First-principles data

r2SCAN+D4 run on scandium tantalum sulfide (Sc2TaS6) (P-31m), (11-22) slab (remark: perhaps lowered by a distortion) finished: surface energy = 0.31 J/m²
r2SCAN+rVV10 run on Ba2ScSbO3 (100) surface (P4/nmm) finished: surface energy = 0.63 J/m²
r²SCAN run on LiY2CuSe4 (Pmc21), (001) surface finished: surface energy = 0.52 J/m²
r²SCAN run on intermetallic MoIr5Pt3 (112) surface (Imm2) finished: surface energy = 2.73 J/m²
r2SCAN+rVV10 run on In2SiSe4 (I222), (100) surface finished: surface energy = 0.22 J/m²
r²SCAN run on Mg3(SO4)2(SeO4) (I41/amd), (100) surface finished: surface energy = 0.34 J/m²
r²SCAN run on Ba4Ti2Nb10O17F2 (001) surface (I4/mmm) finished: surface energy = 0.25 J/m²
r²SCAN run on La5BiTi6Sb6O36 (C2), (100) surface finished: surface energy = 1.23 J/m²